First-principles data

Ir2BiAsS2 (P21) was studied in LDA (remark: doubtful: it includes the strain energy of another functional's geometry), where its energy of mixing from IrBiS and IrAsS in the P213 structure equals 68.75 meV/atom.

The neutral Ge vacancy (site 1 of 3) in Ir5Ge7 (#107) (36-atom cell, Ge-rich) was studied in PBEsol, where its formation energy equals 2.72 eV.

Ni substituting for Ga in Ga2Al5P7 (Imm2) (1 in 4) was studied in r2SCAN+rVV10 (remark: doubtful: the moment doesn't fit the electron count, so bands are partly filled on this k-mesh), where its net spin moment of the cell equals 1.667 μB and its largest spin moment on one atom equals 0.920 μB.

Within MS-B86bl, a (100)-oriented TiIrAl2 surface (#119) (7.8 Å film) is found to have a density of states within about 0.2 eV of the Fermi level of 0.487 states/eV per atom.

Within r2SCAN+rVV10, a sheet of SbSe2 (P-3m1) (5 layers) is found to have a cleavage energy of 0.33 J/m2.

a (110)-oriented Rb2AgRhCl6 surface (#225) (14.0 Å film) was studied in MS-B86bl (remark: doubtful: it includes the strain energy of another functional's geometry), where its surface energy equals 0.15 J/m2.

Nb2W2Se7Te (P1) was studied in HSE06+D3(BJ), where its density of states within about 0.4 eV of the Fermi level equals 0.340 states/eV per atom.

Within mBEEF, Ga substituting for Al in Ag2Zn3Al2 (C2/m) (1 in 8) is found to have a density of states within about 0.4 eV of the Fermi level of 0.301 states/eV per atom.

Pd incorporated on the Ni sublattice (6-fold site) in YbNi4B (#191) (1 in 24) was studied in r2SCAN (remark: doubtful: it includes the strain energy of another functional's geometry), where its substitution energy equals -0.54 eV.

LaPd6In (#123) was studied in r2SCAN, where its calculated gap between filled and empty levels equals 0.000 eV.

Within r2SCAN, a neutral Ca vacancy in Ca2Pd3Si (R-3m) (24-atom cell) is found to have a mean outward shift of the defect site's first shell of neighbours of -0.052 Å and a largest shift of a host atom of 0.598 Å.

A neutral Cu vacancy in CaCu2Sb2O4Se2 (I4/mmm) (44-atom cell, from the pure elements) was studied in r2SCAN+D3(BJ), where its formation energy equals 1.25 eV.

Within r2SCAN, Mg2Cr2Fe4B7C (#12) (far pair) (remark: doubtful: it includes the strain energy of another functional's geometry) is found to have an interaction energy of the pair (negative for attraction) of 0.245 eV.

The (11-20) surface of Ba3SrPt3 (R-3) (9.3 Å film) was studied in HSE06, where its density of states within about 0.2 eV of the Fermi level equals 0.426 states/eV per atom.

Within LDA, In2AlTe4 (#121) is found to have a volume of 32.5 Å³/atom.

Within r2SCAN, HfTi3Ga2Si4 (#8) is found to have a mean distance from Hf to its 8 nearest neighbours of 2.749 Å and a mean distance from Ti to its 8 nearest neighbours of 2.717 Å.

A (100) film of LaSnO (about 10 Å thick (on the ordered crystal's own axes), with Lu for the outermost La) was studied in r2SCAN, where its calculated band gap equals 0.00 eV.

Within PBEsol, Al incorporated on the Ga sublattice in ZrAuGa2 (#123) (1 in 16) is found to have a density of states within about 0.4 eV of the Fermi level of 0.383 states/eV per atom.

A (001)-cut slab of Au6Ag5In (about 12 Å thick ({110} on the underlying tetragonal axes), with Hg for the outermost Au) was studied in HSE06 (remark: doubtful), where its work function equals 4.18 eV.

Al substituting for In in Sc3Rh2In3 (P-62m) (1 in 9) was studied in r2SCAN, where its lattice constant a equals 7.413 Å, its lattice constant c equals 3.279 Å, its mean distance from the doped site to its 12 nearest neighbours equals 3.050 Å and its change in volume per atom equals -0.949 %.

Within r2SCAN+rVV10, the neutral S vacancy (next to 1 Mo and 2 Nb) in a sheet of VMoNbS6 (27-atom cell) (remark: doubtful) is found to have an electron affinity of 6.05 eV.

C substituting for O in MgY3O (C2/m) (1 in 7) was studied in HSE06, where its density of states within about 0.4 eV of the Fermi level equals 0.453 states/eV per atom.

Al incorporated on the In sublattice (site 1 of 2) in MnPt12In3 (#123) (1 in 6) was studied in PBEsol, where its density of states within about 0.4 eV of the Fermi level equals 0.693 states/eV per atom, its spin polarisation near the Fermi level equals 15.04 %, its net spin moment of the cell equals 7.651 μB and its largest spin moment on one atom equals 3.668 μB.

Within HISS, a 2D sheet of Sn3GeSSe7 (#8) (1 layer) (remark: doubtful) is found to have an ionization energy of 6.72 eV.

a (110)-oriented GaAlGe surface (#216) (11.0 Å film) was studied in r2SCAN, where its surface energy equals 0.66 J/m2.

Within HISS, the (101) surface of BaCa (P4/nmm) (8.3 Å film) (remark: doubtful: it includes the strain energy of another functional's geometry) is found to have a surface energy of 0.42 J/m2.

Within r2SCAN, a (101)-oriented InGa2Sn surface (#129) (12.3 Å film) (remark: doubtful: it includes the strain energy of another functional's geometry) is found to have a surface energy of 0.28 J/m2.

Within HSE06, a (100)-oriented NbPd8 surface (#139) (4.1 Å film) is found to have a calculated band gap of 0.00 eV.

SnGeSSe3 (#12) was studied in optB86b-vdW, where its calculated gap between filled and empty levels equals 0.071 eV.

Within r2SCAN+D3(BJ), a 2D sheet of CdSnSeTe (#160) (1 layer) (remark: doubtful) is found to have an electron affinity of 4.47 eV.

The (010) surface of Zn2SnAs3 (Cc) (18.3 Å film) was studied in r2SCAN, where its density of states within about 0.2 eV of the Fermi level equals 0.434 states/eV per atom.

In incorporated on the Al sublattice in β-AgAlO2 (1 in 8) was studied in PBEsol, where its substitution energy equals 4.43 eV.